Calculated properties

When a surface Hf atom (bonded to 5 O, and to O of the adsorbate; 0.9 Å below the adsorbate-free surface's top heavy atom; one of 2 alike) beside reacted H2O (split into OH (on Hf) and H (on O)) on bare monoclinic HfO2(001) (coverage 0.95 per nm²) is calculated with HSE06 ΔSCF on r²SCAN+rVV10 geometries (remark: its lab check passed, but had no case like this; the surface is metastable, as it has a lower form; its calibration, in a metal, may not carry over; other products may be lower; less sure for a transition metal in a compound), the BE(Hf 4f7/2) relative to E_vac of the surface prior to adsorption (single-line experimental calibration) is 22.01 eV.